Calculated properties

PBEsol gives Zr₄CoCu intermetallic (I422) an electronic DOS in a window of about ±0.2 eV centered on the Fermi energy of 1.120 states/eV per atom. r²SCAN predicts that CSi3 (Pmma) has an electronic DOS in a window of about ±0.2 eV centered on the Fermi energy of 0.071 states/eV per atom.